crystal & space group & case & method & remark & energy of substitution [eV] \\
\hline
monoclinic InGa$_4$Al$_3$N$_8$ & #8 & Mg-on-Al substitution (site 3 of 3), 1 out of 9 & DFT-r2SCAN & - & 3.17 \\
tetragonal InBi (indium bismuthide) & #129 & P-on-In substitution, 1 out of 16 & DFT (LDA) & doubtful: it includes the strain energy of another functional's geometry & 0.77 \\
GeS2 & Fdd2 & Mn substituting for Ge (site 1 of 2), 1 in 12 & DFT-PBEsol & - & 0.68 \\
W2SSeTe2 & P3m1 & substitutional Cl on the S site, 1 in every 4 substituted & SOGGA & doubtful: it includes the strain energy of another functional's geometry & 1.50 \\
PtCoO$_2$ delafossite & - & Nb-on-Co substitution, 1 out of 7 & DFT (LDA) & doubtful: it includes the strain energy of another functional's geometry & -1.83 \\
Sn5Ge6Si5 & P1 & As substituting for Ge (site 5 of 6), 1 in 12 & PET-MAD-S 1.6 (machine-learned potential) & - & 0.28 \\
tetragonal Ge$_2$SiN$_4$ & #141 & In-on-Ge substitution, 1 out of 8 & DFT (LDA) & doubtful: it includes the strain energy of another functional's geometry & 2.96 \\
trigonal Ca$_2$Ag$_6$Zn & #164 & Cu-on-Ag substitution, 1 out of 18 & r²SCAN+rVV10 & doubtful: it includes the strain energy of another functional's geometry & 0.31 \\
scrutinyite (lead dioxide) & - & Se-on-Pb substitution, 1 out of 8 & r²SCAN+rVV10 & - & 1.91 \\
monoclinic Sc$_5$SiS$_5$ & #12 & Lu-on-Sc substitution (site 1 of 3), 1 out of 20 & DFT-r2SCAN & - & -0.09 \\
In2GaAl3As6 & P1 & Si substituting for Al (site 2 of 3), 1 in 12 & DFT-HSE06 & doubtful: it includes the strain energy of another functional's geometry & 2.33 \\
monoclinic Sc$_4$PAsSb$_2$ & #10 & Te-on-As substitution, 1 out of 4 & DFT-PBEsol & - & 0.26 \\
orthorhombic CrAs$_2$ (chromium diarsenide) & #34 & Se-on-As substitution, 1 out of 24 & DFT-HSE06 & doubtful: it includes the strain energy of another functional's geometry & -0.57 \\
orthorhombic MgMo$_2$O$_5$ & #63 & Cl-on-O substitution (next to 1 Mg and 3 Mo), 1 out of 30 & DFT-r2SCAN & doubtful: the cells may differ in a second way, such as a distortion that only some of them made, so their differences needn't come from the stated change & 1.73 \\
monoclinic TiNbCo$_8$Cu$_2$ & #8 & Zn-on-Cu substitution (next to 12 Co, 3 Cu and 1 Nb), 1 out of 6 & MACE-MPA-0 (machine-learned potential) & - & -0.46 \\
trigonal Cd$_5$Zn$_3$S$_3$Se$_5$ & #156 & Te-on-S substitution (site 1 of 3), 1 out of 9 & DFT-r2SCAN & - & 0.39 \\